Relaxed structures from a DFT study of interstitial O near the interface of amorphous Al2O3 on amorphous InGa3Zn2O8

They can include metastable forms and reference structures, such as a clean host or a free molecule. Learned potentials proposed many of the starting structures, and made any amorphous part.

A periodic cell (Al52Ga30In10O159Zn20, charge -2), relaxed in r2SCAN:
271
Lattice="11 0 0 0 11 0 0 0 25.3497" pbc="T T T"
Ga 8.356 3.909 0.217
O 7.84 9.397 0.213
O 0.265 9.901 0.26
In 2.493 3.896 0.457
Zn 3.594 0.678 0.718
O 5.56 7.191 0.654
Zn 7.522 0.361 0.763
Ga 9.556 9.106 0.92
Ga 5.525 5.24 0.961
Ga 3.444 7.347 0.997
O 3.666 5.466 1.145
O 8.925 5.477 1.123
O 5.767 3.186 1.234
O 1.504 7.73 1.188
In 10.965 6.2 1.272
O 9.014 2.825 1.562
O 0.339 0.964 1.736
O 2.985 2.286 1.709
Zn 10.943 2.845 1.673
O 3.29 10.06 1.704
Zn 1.427 9.717 1.884
O 8.944 10.57 2.134
O 6.22 0.363 2.224
O 0.777 4.445 2.28
O 9.816 7.813 2.302
Ga 5.989 2.118 2.706
Zn 8.228 6.384 2.73
O 6.003 5.548 2.765
O 3.927 7.79 2.777
O 7.228 8.006 3.09
Ga 10.255 0.395 3.151
Zn 8.755 3.664 3.254
Ga 5.604 7.292 3.422
Ga 3.842 9.815 3.439
Ga 2.864 2.012 3.513
In 7.25 10.022 3.506
O 0.335 9.83 3.563
Zn 4.718 4.581 3.837
O 0.858 6.701 3.797
O 7.357 2.469 3.859
Ga 10.643 8.071 3.945
O 4.642 2.55 3.968
Ga 1.199 4.776 4.049
O 2.862 0.304 4.093
O 9.992 1.857 4.271
O 8.746 5.256 4.253
Zn 2.722 7.09 4.276
O 5.392 9.647 4.402
O 3.022 5.19 4.549
O 1.695 2.914 4.558
O 8.646 10.681 4.944
O 2.914 8.85 4.997
Zn 1.559 10.281 5.052
Ga 8.244 1.529 5.194
O 5.128 7.141 5.217
O 5.883 4.375 5.415
O 10.065 8.098 5.652
O 0.444 4.703 5.78
O 6.529 1.072 5.948
Ga 5.437 2.611 5.862
Zn 10.669 2.86 5.91
Ga 4.54 8.746 6.006
In 7.827 4.949 6.156
O 8.71 2.858 6.471
In 2.355 3.89 6.498
Zn 4.878 5.765 6.523
Zn 10.786 6.389 6.608
O 3.763 2.218 6.738
In 9.085 9.601 6.75
O 0.943 10.485 6.791
O 4.462 10.353 7.004
O 7.076 9.139 7.227
Zn 2.284 0.837 7.266
Ga 6.26 10.779 7.253
O 0.988 2.414 7.383
O 9.226 5.718 7.431
O 1.367 7.177 7.393
O 6.018 3.147 7.673
O 3.507 5.091 7.656
O 6.453 5.875 7.694
O 4.292 7.961 7.796
Ga 0.986 8.899 7.779
O 8.92 0.316 8.065
O 10.213 8.919 8.44
Ga 4.655 1.987 8.493
In 7.909 2.267 8.49
Zn 2.894 6.7 8.611
O 6.17 0.863 8.765
In 6.229 7.699 8.819
Ga 3.953 9.725 8.78
O 3.331 0.709 8.957
Ga 5.792 4.615 9.044
O 2.165 9.342 9.075
Ga 0.453 2.599 9.159
Zn 9.006 5.11 9.227
O 9.745 3.147 9.399
O 7.428 4.035 9.708
O 4.621 3.24 9.836
O 1.686 3.868 9.772
O 5.479 9.467 9.818
Ga 9.611 10.994 9.786
O 0.26 0.879 9.915
O 5.015 6.135 9.921
Ga 9.629 7.915 9.874
O 7.924 7.282 9.962
Zn 1.939 0.014 10.244
O 10.354 6.276 10.2
Zn 6.301 0.094 10.614
O 8.2 0.998 10.591
O 2.402 6.889 10.674
Ga 3.126 3.302 10.831
O 9.809 9.48 10.961
In 0.933 5.368 11.128
O 2.996 9.88 11.399
In 9.084 2.698 11.515
O 2.471 1.763 11.586
Ga 4.325 6.389 11.631
Zn 7.75 6.282 11.676
O 10.997 3.532 11.916
Ga 2.245 8.344 11.906
O 3.425 4.694 12.047
O 5.332 1.002 12.069
O 8.364 4.562 12.261
O 6.006 6.921 12.347
Zn 3.621 0.272 12.545
O 10.229 1.18 12.825
Ga 1.02 1.59 12.764
Ga 9.826 9.085 12.79
O 8.471 7.828 12.947
O 0.632 8.319 12.947
O 3.487 7.48 13.007
O 0.64 5.633 13.242
Ga 6.174 1.906 13.377
O 1.888 0.11 13.533
Ga 6.698 8.233 13.478
O 5.979 3.722 13.627
Al 0.012 4.058 13.619
O 8.002 2.172 13.655
Zn 4.107 4.197 13.741
O 6.576 10.027 13.764
Al 7.841 4.094 13.863
O 1.237 2.876 14.071
Al 0.724 7.047 14.22
O 9.714 10.04 14.365
Ga 9.432 0.986 14.547
O 9.572 4.064 14.637
O 7.498 5.601 14.823
Al 3.737 7.512 14.815
O 4.207 5.72 15.042
O 5.518 1.384 15.101
O 5.784 7.623 15.081
O 3.345 9.317 15.098
Al 1.984 10.499 15.145
O 2.083 6.793 15.266
O 10.346 7.289 15.264
Al 6.482 10.861 15.28
O 3.298 3.44 15.487
Al 5.881 5.807 15.633
Al 8.803 6.491 15.71
Al 1.454 2.522 15.831
Al 9.96 9.007 15.832
O 8.083 0.372 15.893
O 10.551 1.908 15.913
Al 2.565 5.137 15.888
O 2.308 0.973 16.052
O 8.311 8.22 16.094
O 0.656 9.681 16.058
Al 4.801 2.709 16.153
O 0.883 4.288 16.181
Al 9.888 3.588 16.406
O 5.845 4.132 16.479
O 5.757 9.828 16.493
Al 6.62 8.237 16.716
Al 4.085 9.39 16.722
O 8.155 2.883 16.945
O 9.042 5.205 16.945
O 4.108 7.679 17.012
O 6.72 6.394 17.184
Al 7.373 4.429 17.355
Al 8.055 1.217 17.46
O 2.722 5.33 17.632
O 4.383 1.956 17.657
O 2.933 10.21 17.655
O 1.621 2.536 17.827
Al 1.166 9.629 17.795
Al 2.75 1.038 17.925
O 10.371 3.472 18.235
Al 1.25 4.364 18.217
Al 2.959 7.003 18.159
O 1.489 7.963 18.235
O 10.293 9.122 18.203
O 6.621 0.63 18.322
O 6.928 8.569 18.447
O 9.436 0.825 18.499
O 0.965 0.215 18.62
Al 0.006 1.819 18.567
O 0.193 5.755 18.583
Al 7.325 6.862 18.922
Al 9.546 5.072 18.963
Al 10.829 7.455 18.971
O 7.583 4.785 19.081
O 9.065 6.877 19.111
Al 5.22 1.569 19.205
Al 6.464 10.084 19.378
Al 9.542 10.265 19.376
O 3.49 0.945 19.673
O 4.815 9.366 19.665
O 3.548 6.832 19.796
O 1.943 4.273 20.035
O 6.044 2.923 20.128
O 6.043 6.458 20.086
O 8.037 10.084 20.24
O 0.538 1.904 20.289
Al 1.058 0.162 20.506
Al 6.225 4.714 20.513
O 5.807 0.478 20.621
O 2.178 9.755 20.6
O 9.862 4.709 20.687
O 0.271 7.503 20.691
Al 4.99 7.843 20.655
Al 3.858 10.48 20.684
Al 3.012 5.497 20.794
O 10.506 10.354 20.817
Al 1.392 3.069 21.225
O 4.44 4.6 21.368
Al 6.641 1.834 21.486
Al 0.132 5.831 21.545
Al 1.813 8.158 21.542
O 6.338 8.577 21.631
O 1.896 6.259 21.928
O 3.672 8.239 21.895
Al 7.686 9.577 21.905
O 8.32 2.351 21.978
O 7.258 4.888 22.029
Al 8.941 4.219 22.146
O 2.76 2.464 22.247
O 1.099 0.396 22.307
O 0.513 4.012 22.397
O 4.001 10.957 22.486
Al 10.704 10.182 22.62
Al 4.2 3.413 22.668
O 9.171 9.062 22.738
O 9.857 6.042 22.774
O 7.179 0.107 22.861
O 5.689 2.471 22.85
O 0.892 8.825 23.044
Al 2.569 0.846 23.061
Al 6.634 5.773 23.445
O 5.059 6.384 23.373
Al 8.508 1.368 23.474
Al 4.28 7.91 23.489
Al 5.45 10.821 23.539
Al 9.31 7.475 23.561
O 10.013 0.489 23.883
O 9.319 3.764 23.93
O 7.636 7.117 24.047
Al 0.087 3.985 24.071
O 5.44 9.156 24.142
O 4.08 3.493 24.432
O 2.945 8.007 24.631
O 2.163 0.561 24.716
Al 5.738 2.612 24.795
O 6.671 4.577 24.823
Al 1.117 8.38 24.787
O 5.158 0.876 24.916
O 7.561 1.928 24.874
O 0.951 5.184 25.007
O 10.325 7.708 24.994
O 0.575 2.601 25.06
Al 6.636 8.216 25.066
Al 0.443 0.755 25.223

A periodic cell (Al52Ga30In10O159Zn20, charge -2), relaxed in r2SCAN:
271
Lattice="11 0 0 0 11 0 0 0 25.3497" pbc="T T T"
Ga 8.352 3.921 0.239
O 7.855 9.368 0.206
O 0.278 9.891 0.263
In 2.489 3.884 0.439
Zn 7.549 0.329 0.716
Zn 3.599 0.66 0.681
O 5.591 7.164 0.696
Ga 9.57 9.078 0.915
Ga 5.522 5.223 0.979
Ga 3.426 7.322 1.01
O 3.664 5.451 1.134
O 5.765 3.18 1.202
O 8.919 5.477 1.17
O 1.496 7.713 1.19
In 10.956 6.187 1.258
O 8.932 2.833 1.627
O 0.326 0.969 1.737
O 2.973 2.266 1.67
Zn 10.873 2.843 1.691
O 3.277 10.061 1.688
Zn 1.42 9.69 1.895
O 8.957 10.543 2.112
O 6.247 0.34 2.173
O 0.757 4.436 2.279
O 9.828 7.796 2.313
Ga 5.995 2.085 2.621
O 5.982 5.496 2.808
Zn 8.268 6.356 2.832
O 3.915 7.783 2.778
Ga 10.261 0.354 3.145
O 7.226 7.968 3.095
Zn 8.652 3.654 3.324
Ga 5.593 7.265 3.401
Ga 3.805 9.807 3.424
Ga 2.802 1.994 3.459
In 7.259 9.985 3.455
O 0.354 9.822 3.581
O 0.892 6.713 3.829
O 7.229 2.428 3.945
O 4.615 2.532 3.863
Zn 4.763 4.591 3.966
Ga 1.213 4.793 4.031
Ga 10.666 8.075 3.951
O 2.822 0.306 4.081
O 9.955 1.84 4.222
Zn 2.756 7.095 4.347
O 5.387 9.686 4.348
O 8.626 5.198 4.373
O 1.676 2.899 4.546
O 3.028 5.173 4.547
O 8.634 10.647 4.902
O 2.915 8.893 4.988
Zn 1.58 10.328 5.141
Ga 8.268 1.478 5.196
O 5.097 7.142 5.201
Ga 5.456 2.433 5.572
O 9.941 7.989 5.601
O 5.847 4.253 5.665
O 0.422 4.68 5.74
Zn 10.665 2.869 5.816
Ga 4.594 8.844 5.958
O 6.616 1.112 6.103
In 7.726 4.898 6.368
O 8.766 2.792 6.466
In 2.341 3.827 6.479
Zn 10.707 6.321 6.535
Zn 4.735 5.84 6.578
O 3.975 2.422 6.675
In 9.024 9.517 6.697
O 0.474 10.289 6.659
O 4.459 10.52 6.896
O 6.985 9.159 7.156
O 0.886 2.421 7.411
O 1.249 7.111 7.413
Ga 6.218 10.807 7.427
O 9.163 5.778 7.473
O 3.316 5.17 7.605
O 4.147 8.133 7.681
Zn 1.454 0.558 7.764
O 6.197 6.012 7.83
Ga 0.761 8.766 7.797
O 8.824 0.191 8.07
Ga 4.403 1.997 8.402
In 8.081 2.123 8.45
O 10.038 8.889 8.546
Ga 3.788 9.847 8.569
O 6.088 1.238 8.679
O 7.249 3.962 8.711
Zn 2.785 6.72 8.708
In 6.048 7.865 8.841
O 1.962 9.633 8.836
O 3.122 0.799 8.879
Ga 0.372 2.707 9.205
Zn 8.871 5.048 9.219
Ga 5.684 4.877 9.328
O 9.651 3.163 9.543
O 5.451 9.836 9.486
O 4.439 3.396 9.558
O 0.231 0.844 9.703
O 1.579 3.956 9.781
O 4.459 6.665 9.845
Ga 9.604 10.83 9.763
O 7.71 7.416 10.001
Ga 9.457 7.871 10.004
Zn 1.914 0.073 10.375
O 9.986 6.164 10.365
Zn 6.274 0.294 10.528
O 1.734 7.095 10.507
O 8.22 0.944 10.55
Ga 3.072 3.398 10.785
O 9.839 9.447 11.047
O 5.981 5.033 11.12
In 0.733 5.408 11.168
O 2.986 9.812 11.308
O 2.466 1.779 11.501
Zn 7.577 6.141 11.643
In 9.16 2.527 11.671
Ga 4.66 6.326 11.658
Ga 2.215 8.257 11.84
O 0.05 3.469 11.985
O 3.321 4.717 12.037
O 5.335 1.041 12.056
O 8.411 4.426 12.243
O 6.108 7.29 12.355
Zn 3.681 0.186 12.48
Ga 1.106 1.626 12.799
O 10.333 1.081 12.865
O 3.507 7.387 12.866
Ga 9.935 9.108 12.906
O 8.625 7.838 13.103
O 0.72 8.382 13.075
O 0.539 5.67 13.295
Ga 6.219 1.824 13.429
O 2.013 0.135 13.508
Zn 4.178 4.198 13.647
Ga 6.891 8.367 13.566
O 8.061 2.08 13.668
O 6.027 3.639 13.743
Al 0.045 4.058 13.679
O 6.687 10.16 13.825
Al 7.871 4.058 13.869
O 1.286 2.883 14.11
Al 0.746 7.068 14.291
O 9.785 10.052 14.499
Ga 9.501 0.946 14.628
Al 3.806 7.494 14.645
O 9.587 3.993 14.66
O 7.549 5.595 14.81
O 4.292 5.725 14.965
O 5.838 7.653 15.089
O 3.425 9.277 15.052
Al 2.07 10.489 15.118
O 5.56 1.377 15.157
O 2.179 6.788 15.227
O 10.427 7.295 15.414
Al 6.553 10.898 15.379
O 3.352 3.46 15.482
Al 5.936 5.831 15.624
Al 8.838 6.52 15.711
Al 1.53 2.536 15.857
Al 2.648 5.147 15.871
O 8.145 0.394 15.98
O 2.371 0.971 16.037
O 10.611 1.902 15.972
Al 10.027 9.011 15.992
Al 4.858 2.747 16.148
O 8.331 8.233 16.109
O 0.774 9.669 16.052
O 0.94 4.303 16.182
Al 9.916 3.584 16.429
O 5.878 4.171 16.505
O 5.805 9.833 16.532
Al 6.643 8.232 16.743
Al 4.144 9.345 16.688
O 9.085 5.213 16.946
O 8.185 2.905 16.988
O 4.225 7.676 17.105
O 6.782 6.397 17.19
Al 7.408 4.464 17.364
Al 8.096 1.25 17.52
O 2.778 5.342 17.624
O 3.025 10.213 17.628
O 4.435 1.988 17.656
O 1.683 2.538 17.819
Al 1.279 9.64 17.768
Al 2.824 1.042 17.901
O 10.305 9.129 18.098
O 10.428 3.478 18.239
Al 1.298 4.373 18.196
Al 3.022 7.006 18.175
O 1.542 7.976 18.238
O 6.656 0.643 18.346
O 9.484 0.832 18.529
Al 0.061 1.813 18.537
O 6.976 8.572 18.471
O 1.023 0.203 18.597
O 0.242 5.762 18.571
Al 7.373 6.867 18.935
Al 10.883 7.457 18.943
Al 9.592 5.084 18.95
O 7.626 4.812 19.094
O 9.119 6.896 19.108
Al 5.258 1.586 19.204
Al 9.57 10.246 19.35
Al 6.497 10.089 19.38
O 3.537 0.949 19.658
O 4.861 9.37 19.697
O 3.567 6.835 19.826
O 1.963 4.274 20.035
O 6.083 2.94 20.125
O 6.075 6.47 20.093
O 8.073 10.086 20.244
O 0.577 1.887 20.266
Al 1.093 0.148 20.482
Al 6.261 4.728 20.513
O 5.839 0.495 20.636
O 2.229 9.756 20.596
O 9.893 4.72 20.676
O 0.318 7.51 20.669
Al 5.02 7.845 20.675
Al 3.901 10.498 20.682
Al 3.03 5.491 20.803
O 10.555 10.305 20.779
Al 1.398 3.064 21.214
O 4.465 4.603 21.372
Al 6.67 1.857 21.482
Al 0.153 5.843 21.525
Al 1.852 8.154 21.535
O 6.365 8.569 21.668
O 1.908 6.244 21.939
O 3.696 8.224 21.916
Al 7.713 9.575 21.906
O 8.351 2.352 21.987
O 7.288 4.889 22.032
Al 8.981 4.235 22.15
O 2.772 2.46 22.232
O 1.112 0.387 22.284
O 0.497 3.976 22.398
O 4.021 10.955 22.488
Al 10.733 10.168 22.596
Al 4.212 3.408 22.658
O 9.201 9.056 22.728
O 5.713 2.484 22.845
O 9.879 6.048 22.754
O 7.204 0.089 22.878
Al 2.578 0.842 23.044
O 0.919 8.817 23.039
Al 6.653 5.759 23.449
O 5.079 6.375 23.406
Al 8.524 1.348 23.469
Al 4.292 7.896 23.509
Al 5.471 10.796 23.537
Al 9.323 7.47 23.551
O 10.034 0.477 23.873
O 9.318 3.804 23.955
Al 0.087 3.978 24.075
O 7.657 7.099 24.052
O 5.447 9.14 24.171
O 4.082 3.48 24.419
O 2.954 7.995 24.646
O 2.158 0.571 24.698
Al 5.753 2.608 24.768
O 6.679 4.57 24.829
Al 1.129 8.373 24.784
O 5.173 0.871 24.9
O 7.585 1.917 24.868
O 0.959 5.181 24.998
O 10.336 7.697 24.988
O 0.546 2.6 25.083
Al 6.648 8.184 25.076
Al 0.445 0.751 25.226

A periodic cell (Al52Ga30In10O159Zn20, charge -1, net moment 1 μB), relaxed in r2SCAN:
271
Lattice="11 0 0 0 11 0 0 0 25.3497" pbc="T T T"
Ga 8.35 3.905 0.235
O 7.849 9.366 0.212
O 0.275 9.885 0.262
In 2.494 3.885 0.437
Zn 7.54 0.322 0.714
Zn 3.598 0.66 0.683
O 5.587 7.173 0.709
Ga 9.568 9.073 0.913
Ga 5.527 5.227 0.977
Ga 3.429 7.322 1.012
O 5.771 3.184 1.206
O 3.668 5.449 1.151
O 8.919 5.458 1.18
O 1.497 7.707 1.194
In 10.955 6.178 1.258
O 8.944 2.817 1.621
O 0.342 0.967 1.727
O 2.977 2.27 1.676
Zn 10.886 2.842 1.682
O 3.287 10.066 1.703
Zn 1.432 9.681 1.882
O 8.957 10.534 2.118
O 6.251 0.341 2.187
O 0.76 4.432 2.297
O 9.828 7.788 2.313
Ga 6.007 2.088 2.621
O 5.985 5.503 2.813
Zn 8.271 6.364 2.825
O 3.912 7.787 2.79
Ga 10.277 0.349 3.12
O 7.229 7.968 3.123
Zn 8.664 3.668 3.296
Ga 5.592 7.271 3.404
Ga 3.817 9.815 3.437
Ga 2.807 1.994 3.461
In 7.258 9.985 3.466
O 0.363 9.817 3.571
O 0.898 6.703 3.841
O 7.241 2.445 3.947
O 4.623 2.539 3.866
Zn 4.751 4.586 3.934
Ga 10.676 8.071 3.942
Ga 1.22 4.789 4.047
O 2.842 0.313 4.1
O 9.983 1.822 4.216
Zn 2.751 7.099 4.34
O 8.662 5.2 4.364
O 5.386 9.695 4.382
O 1.694 2.897 4.568
O 3.041 5.173 4.593
O 8.624 10.647 4.922
O 2.903 8.891 5.013
Zn 1.573 10.342 5.122
Ga 8.298 1.487 5.173
O 5.087 7.163 5.212
Ga 5.476 2.458 5.564
O 5.871 4.274 5.648
O 9.975 7.993 5.603
Zn 10.721 2.841 5.802
O 0.456 4.674 5.773
Ga 4.556 8.826 5.984
O 6.637 1.141 6.104
In 7.777 4.884 6.336
O 8.812 2.785 6.454
In 2.379 3.843 6.498
Zn 4.773 5.822 6.533
Zn 10.723 6.325 6.531
O 4.013 2.428 6.698
In 9.066 9.53 6.697
O 0.495 10.296 6.656
O 4.461 10.476 6.941
O 7.02 9.178 7.188
O 0.93 2.423 7.433
O 1.3 7.086 7.398
Ga 6.228 10.816 7.365
O 9.177 5.792 7.479
O 3.427 5.131 7.668
Zn 1.484 0.553 7.768
O 6.237 6.048 7.792
O 4.144 8.1 7.77
Ga 0.809 8.753 7.756
O 8.892 0.19 8.095
Ga 4.433 1.969 8.417
In 8.096 2.103 8.42
O 10.085 8.833 8.485
O 7.243 3.94 8.622
Ga 3.804 9.837 8.644
O 6.109 1.182 8.68
Zn 2.815 6.701 8.691
In 6.11 7.886 8.818
O 1.963 9.637 8.837
O 3.143 0.792 8.906
Ga 0.388 2.72 9.213
Ga 5.662 4.843 9.175
Zn 8.883 5.028 9.199
O 9.655 3.172 9.532
O 4.495 3.358 9.596
O 5.429 9.775 9.587
O 0.246 0.878 9.744
O 1.602 3.969 9.809
Ga 9.618 10.881 9.805
O 4.582 6.507 9.905
Ga 9.483 7.896 9.946
O 7.724 7.529 10.042
Zn 1.913 0.085 10.386
O 9.959 6.185 10.383
Zn 6.285 0.26 10.539
O 1.843 7.047 10.504
O 8.217 0.962 10.563
Ga 3.1 3.398 10.798
O 6.094 5.141 10.963
O 9.882 9.459 11.016
In 0.712 5.421 11.157
O 2.98 9.809 11.302
O 2.474 1.798 11.522
In 9.15 2.546 11.671
Zn 7.699 6.298 11.677
Ga 4.611 6.316 11.763
Ga 2.202 8.266 11.847
O 0.003 3.518 11.989
O 3.449 4.713 12.048
O 5.333 1.034 12.053
O 8.288 4.439 12.177
O 6.085 7.195 12.434
Zn 3.689 0.171 12.489
O 10.329 1.091 12.85
Ga 1.107 1.601 12.806
O 3.481 7.411 12.903
Ga 9.913 9.108 12.875
O 8.576 7.846 13.032
O 0.69 8.365 13.04
O 0.588 5.67 13.285
Ga 6.207 1.835 13.422
O 2.008 0.112 13.503
O 8.051 2.098 13.649
Ga 6.85 8.358 13.595
O 6.007 3.656 13.687
Al 0.066 4.069 13.696
Zn 4.13 4.147 13.73
Al 7.841 4.08 13.847
O 6.654 10.149 13.825
O 1.307 2.881 14.087
Al 0.736 7.074 14.286
O 9.757 10.044 14.465
Ga 9.482 0.948 14.61
O 9.568 4.024 14.62
Al 3.782 7.506 14.704
O 7.525 5.61 14.795
O 4.263 5.729 14.981
O 5.813 7.658 15.107
O 3.415 9.293 15.065
Al 2.059 10.492 15.128
O 5.553 1.39 15.152
O 2.15 6.805 15.25
O 10.392 7.3 15.375
Al 6.533 10.899 15.379
O 3.339 3.459 15.499
Al 5.915 5.832 15.628
Al 8.813 6.517 15.717
O 10.592 1.917 15.923
Al 1.506 2.535 15.851
Al 2.614 5.156 15.881
O 8.134 0.392 15.965
O 2.353 0.978 16.034
Al 10.004 9.016 15.973
O 0.746 9.675 16.04
O 0.913 4.306 16.137
O 8.308 8.239 16.088
Al 4.844 2.738 16.169
Al 9.896 3.59 16.407
O 5.869 4.165 16.491
O 5.79 9.836 16.538
Al 4.128 9.356 16.707
Al 6.632 8.236 16.751
O 9.067 5.209 16.933
O 8.174 2.901 16.967
O 4.183 7.672 17.079
O 6.77 6.397 17.185
Al 7.396 4.456 17.363
Al 8.082 1.249 17.512
O 2.747 5.338 17.627
O 2.993 10.217 17.628
O 4.414 1.981 17.667
O 1.658 2.546 17.81
Al 1.245 9.642 17.766
Al 2.798 1.042 17.912
O 10.287 9.133 18.092
O 10.411 3.479 18.224
Al 1.281 4.37 18.217
Al 2.992 7.007 18.174
O 1.517 7.978 18.233
O 6.643 0.644 18.34
O 9.473 0.837 18.518
O 6.963 8.568 18.473
O 1.005 0.212 18.595
Al 0.042 1.82 18.552
O 0.223 5.76 18.563
Al 7.359 6.862 18.939
Al 10.865 7.455 18.945
Al 9.576 5.08 18.954
O 7.615 4.806 19.089
O 9.104 6.892 19.099
Al 5.242 1.581 19.213
Al 9.56 10.253 19.348
Al 6.485 10.089 19.386
O 3.516 0.946 19.665
O 4.843 9.368 19.681
O 3.554 6.833 19.817
O 1.953 4.273 20.037
O 6.071 2.935 20.129
O 6.061 6.463 20.09
O 8.065 10.092 20.24
O 0.568 1.892 20.271
Al 1.086 0.149 20.485
Al 6.246 4.722 20.519
O 5.827 0.489 20.633
O 2.214 9.751 20.592
O 9.885 4.715 20.675
O 0.304 7.504 20.668
Al 5.009 7.845 20.666
Al 3.886 10.489 20.683
Al 3.023 5.493 20.805
O 10.546 10.309 20.777
Al 1.395 3.064 21.222
O 4.456 4.603 21.375
Al 6.664 1.848 21.486
Al 0.145 5.838 21.53
Al 1.84 8.152 21.534
O 6.357 8.577 21.647
O 1.901 6.247 21.939
O 3.689 8.224 21.909
Al 7.707 9.577 21.903
O 8.344 2.352 21.985
O 7.279 4.888 22.032
Al 8.971 4.232 22.15
O 2.767 2.46 22.238
O 1.107 0.386 22.286
O 0.497 3.985 22.398
O 4.015 10.951 22.487
Al 10.725 10.166 22.596
Al 4.207 3.407 22.661
O 9.193 9.055 22.727
O 5.707 2.479 22.847
O 9.868 6.043 22.756
O 7.198 0.094 22.872
Al 2.574 0.839 23.044
O 0.91 8.813 23.038
Al 6.648 5.76 23.45
O 5.074 6.378 23.415
Al 8.524 1.353 23.468
Al 4.285 7.899 23.504
Al 5.466 10.799 23.536
Al 9.317 7.469 23.551
O 10.03 0.476 23.874
O 9.318 3.794 23.954
Al 0.086 3.976 24.074
O 7.651 7.101 24.053
O 5.444 9.141 24.164
O 4.084 3.481 24.424
O 2.951 7.996 24.648
O 2.161 0.563 24.699
Al 5.751 2.607 24.769
O 6.678 4.572 24.831
Al 1.124 8.367 24.782
O 5.176 0.868 24.907
O 7.582 1.919 24.87
O 0.958 5.176 25.004
O 10.331 7.69 24.99
O 0.553 2.598 25.078
Al 6.64 8.185 25.074
Al 0.446 0.746 25.218
